compound	symmetry	case	method	result
monoclinic Nb-W compound NbW9	P2/m	partner: Zn(0001)	r2SCAN+rVV10	r2SCAN+rVV10 work of adhesion W_ad with Zn(0001) 3.97 J/m^2; W_ad/W_coh with Zn(0001) (r²SCAN+rVV10) 3.34
NbO-type WN	-	partner: Zn(0001), face: (1 1 1)	r2SCAN+rVV10	r2SCAN+rVV10 work of adhesion W_ad with Zn(0001) 1.59 J/m^2; W_ad/W_coh with Zn(0001) (r²SCAN+rVV10) 1.34; interfacial energy γ with the zinc (0001) surface calculated using r2SCAN+rVV10 2.14 J/m^2
rhombohedral Zr-W-Re compound Zr2W3Re	R-3m	partner: Zn(0001), face: (1 0 1)	r2SCAN+rVV10	r2SCAN+rVV10 work of adhesion W_ad with Zn(0001) 3.83 J/m^2; W_ad/W_coh with Zn(0001) (r²SCAN+rVV10) 3.22
ZrReSi	P-62m	partner: Zn(0001)	r2SCAN+rVV10	r2SCAN+rVV10 work of adhesion W_ad with Zn(0001) 3.48 J/m^2; W_ad/W_coh with Zn(0001) (r²SCAN+rVV10) 2.92